Simulation summary

r2SCAN meta-GGA predicts that Mn_V in Ta2VMoC2 (space group P3m1, no. 156) (1 out of 4) has a lattice constant a of 3.049 Å, a unit-cell edge length c of 9.411 Å, a ⟨dNN⟩ (dopant site, 3-fold coordination) of 2.003 Å and a change in average atomic volume of -0.895 %.